First-principles data

| crystal | symmetry | system | method | result |
|---|---|---|---|---|
| cadmium tin phosphide (CdSnP14) | Pnma, no. 62 | - | r2SCAN | net moment 0.00 μB/atom |
| Ta-Nb-Sn compound TaNb2Sn | P42/mmc, no. 131 | spin-orbit: if heavy | Eliashberg theory (on r²SCAN's linear response, with PBEsol's spin-orbit correction) | coherence length without defects in r2SCAN, with any correction for spin-orbit coupling 10 nm; spread of the superconducting gap over the Fermi surface in r2SCAN, with any correction for spin-orbit coupling 36 %; product of λ and the phonons' mean square energy in r2SCAN, with any correction for spin-orbit coupling 316 meV² |